DFT results

Sc2In2YN5 (space group R-3m, No. 166) by PBEsol => elastic Debye temperature 612.2 K
BAl3P3Sb (space group Amm2, No. 38) by PET-OMat-S (machine-learned potential) => elastic Debye temperature 479.9 K
CdZn2Te3 (space group P31m, No. 157) by PBEsol => elastic Debye temperature 196.5 K
CaPb2SnTe4 (space group P4/mmm, No. 123) by PBEsol => elastic Debye temperature 200.8 K